{"compound": "Hf3SiO8", "space_group": "I-42m", "method": "r2SCAN", "volume [Å³ per atom]": 10.6}
{"compound": "In2GaTeSe2", "space_group": "Cm", "method": "HSE06+D3", "volume [Å³ per atom]": 30.9}
{"compound": "Nb11W", "space_group": "Immm", "system": "at 10 GPa", "method": "PBEsol", "volume [Å³ per atom]": 16.5}
{"compound": "CrRuTe", "space_group": "Cmcm", "system": "at 4 GPa", "method": "r2SCAN+D3(BJ)", "volume [Å³ per atom]": 18.4}